Within r2SCAN+rVV10//rev-vdW-DF2, solid Lu(phen)(acac)3 (molecular crystal, space group P21/c, 4 formula units per primitive cell, hypothetical packing copied from the Er analogue) (remark: the same calculation in rev-vdW-DF2 missed its lab check on differences between like compounds) is found to have a sublimation energy at 0 K without ZPE of 202.1 kJ mol⁻¹ and a sublimation enthalpy at 298 K from the static energy with a −2RT correction of 197.1 kJ mol⁻¹.
The vacancy-vacancy pair ($\mathrm{V_{Ge}}$–$\mathrm{V_{Ge}}$) in diamond-cubic Ge (space group Fd-3m) (net spin 1 μB at charge -1 and 2 μB at charge -2) was studied in HISS (remark: the spin is unsure; the carrier changes its orbital on the way; such barriers missed their lab check, and real ones can be far lower), where its Marcus barrier for electron capture in charge state -1 equals 0.39 eV.
A F-for-P substitution ($\mathrm{F_{P}}$) in cubic ordered In$_{0.25}$Al$_{0.75}$P (space group P-43m) (an ordered alloy, with the pure elements as reservoirs) was studied in rev-vdW-DF2 with HSE06 band edges (remark: not checked against measurements), where its formation energy (E$_{F}$ = E$_{g}$/2) equals -1.76 eV and its most stable charge state with the Fermi level at midgap equals 0.00 e.
the gas-phase oxidative addition Rh(EtCp) + GeH4 → RhH(EtCp)(GeH3) was studied in ωB97X-D3(BJ) (remark: a species has a lower isomer), where its Hirshfeld charge at the Rh center of the product equals 0.24 e.
Within HISS, the Ca-S pair ($\mathrm{Ca_{Ga}}$–$\mathrm{S_{N}}$) in wurtzite GaN (net spin 1 μB at charge +1 and 0 μB at charge 0) (remark: such values missed their lab check) is found to have a photon energy of vertical emission on electron capture at charge +1, if radiative of 2.67 eV and a vertical photoionisation energy for hole release from charge state +1 of 1.39 eV.
Within r²SCAN, an O vacancy holding one H in amorphous In-Sn-Zn oxide (In:Sn:Zn = 1:1:1) (charge -1, with H bonded to Zn at 1.59 Å, Zn at 1.71 Å, and 2.66 Å from the nearest O) (remark: a learned potential made the glass; this method's wavenumbers just missed their lab check) is found to have a highest hydrogen mode frequency, harmonic of 1750 cm-1 and a H Bader charge of -0.45 e.
The band of the wag of NH2 bonded to Si (2 modes per cell) at the reacting site after the step N-H* + HfCl4 → N-HfCl3* + HCl on 2×1-reconstructed (100) face of silicon with each row consisting of identically oriented NH$_{2}$–Si–Si–H dimers (1.2 nm² cell) was studied in r2SCAN+rVV10 (remark: the product may have lower forms), where its minimum harmonic wavenumber among the band's modes equals 483 cm-1, its harmonic wavenumber of the highest mode in the band equals 516 cm-1, its ν̃_harm (E ⊥ surface) equals 514 cm-1 and its harmonic frequency for in-plane polarization equals 483 cm-1.
A vanadium-for-Ti substitution in rutile TiO$_{2}$ (net spin 1 μB at charge 0 and 2 μB at charge -1) was studied in HSE (remark: depends on the cell's size), where its mass-weighted atomic displacement between the relaxed 0 and -1 charge states equals 4.01 amu^½ Å and its max. atomic displacement, 0/-1 equals 0.21 Å.
An O atom (bonded to 3 Ga; 2.84 Å from the defect) at an O vacancy (charge 0; the missing O was bonded to 3 Ga; nearest metals Ga at 1.4 Å, Ga at 1.7 Å, Ga at 2.3 Å, Ga at 3.0 Å and Ga at 3.6 Å) in amorphous Ga2O3 was studied in r²SCAN (remark: not checked against measurements; a learned potential made the glass; with the core hole its sign may differ), where its O 1s binding energy shift in the initial-state approximation, relative to the O mean in the pristine film equals -0.19 eV and its initial-state O 1s core-level binding energy shift relative to the same atom in the defect-free structure equals -0.26 eV.
Within r²SCAN, a Zn atom (bonded to 5 O; 3.36 Å from the defect) at an O vacancy with one H 3.8 Å away (charge -1; as H on metal; the missing O was bonded to 3 Ga; the metals nearest to the vacant site are Ga at 1.4 Å, In at 2.1 Å, Zn at 2.4 Å, Ga at 3.3 Å and Ga at 3.4 Å) in amorphous In-Ga-Zn oxide (In:Ga:Zn = 1:3:2) (remark: not checked against measurements; a learned potential made the glass; metals trap two of the electrons, and in HSE06 such forms are almost never as stable as charge +1; without the cell's charged background, about 0.2 eV higher per unit of positive charge; with the core hole its sign may differ) is found to have a Zn 1s binding energy shift in the initial-state approximation, relative to the Zn mean in the pristine film of -0.47 eV and an initial-state Zn 1s core-level binding energy shift relative to the same atom in the defect-free structure of -0.19 eV.
Within HSE06 ΔSCF, a Si atom (bonded to 4 C at 1.87 to 1.95 Å; 3.0 Å from the defect's centre; 3.8 Å into the 4H-SiC from the interface) at a Si vacancy (charge -1; spin moment 1 μB; 2.2 Å into the 4H-SiC from the interface) in a stack of SiO2 on 4H-SiC(11-20) (remark: atoms' shifts narrowly missed their lab check; one small model of the interface; the mean of any spin-split line; includes a wider rearrangement of the stack; atoms move off their sites; the frozen core made Si's shifts 12% too large in test molecules) is found to have a Si 2p chemical shift relative to the same atom in the absence of the defect of -0.32 eV.
The removal of one surface atom as NO(g) on initially bare cubic TaN(100), after replacing 1.3 N per nm² by 2 O each (0.77 nm² cell) was studied in rev-vdW-DF2//r2SCAN+rVV10 (remark: not checked against measurements; a rebuilt layer, which a real surface needn't reach; an upper bound; r2SCAN+rVV10's magnetism here may be an artefact; the starting surface has a lower form), where its ΔE$_{rem}$ (minimum over sites found, any ligands supplied by the surface) equals 8.56 eV.
Within rev-vdW-DF2, the band of the symmetric C-H stretch of CH3 bonded to Ga (one mode per cell) at the reacting site after the step GaMe3 → GaMe2* + Me* on pristine Mo(110) (1.1 nm² cell) (remark: not checked against measurements; the product may have lower forms) is found to have an IR intensity per cell with the field normal to the surface of 9.6 km/mol.
A Ga atom (bonded to 4 O; 3.51 Å from the defect) at interstitial H (charge -1; as H on metal; nearest metals In at 1.8 Å, In at 1.9 Å, In at 3.1 Å, In at 3.3 Å and Ga at 3.4 Å) in amorphous multicomponent oxide with In, Ga and Zn cations in a mole ratio of 3:1:1 was studied in LAK on r2SCAN geometries (remark: such values missed their lab check; a learned potential made the glass; usually not the lowest form at this charge), where its ⁷¹Ga QCC (C_Q) equals 13.6 MHz.
Ti on Hf's site next to a vacancy of O in monoclinic HfO2 (space group P21/c) (on the O site with 4 Hf neighbours at a mean 2.20 Å, net spin 1 μB at charge -1 and 2 μB at charge -2) was studied in HSE (remark: such values missed their lab check), where its ΔE$_{rel}$ at q = -1, initial geometry q = -2 equals 0.83 eV, its Huang-Rhys parameter for charge state -1, from the relaxed geometry of charge state -2 equals 17, its effective phonon frequency ħΩ for charge state -1 in the -1/-2 configuration coordinate diagram equals 41 meV, its ΔE$_{rel}$ at q = -2, initial geometry q = -1 equals 0.78 eV, its Huang-Rhys parameter for charge state -2, from the relaxed geometry of charge state -1 equals 16 and its effective phonon frequency ħΩ for charge state -2 in the -1/-2 configuration coordinate diagram equals 39 meV.
Within ωB97M-V/C-PCM//B3LYP-D4, the aqueous cleavage of the Si-O bond of Si(OSiH3)2(O⁻)-OSiH3 (a cluster model of SiO2 in an alkali) by F⁻ (3 further explicit waters, etchant at 1 mol/L, associative path) (remark: this method missed its lab check; the change with temperature is unreliable; a structure keeps a stray imaginary mode; continuum solvation is poor at so high a charge) is found to have a per-bond log10 TST rate (rate in s⁻¹) for 1 M etchant at T = 80 °C of 1.1.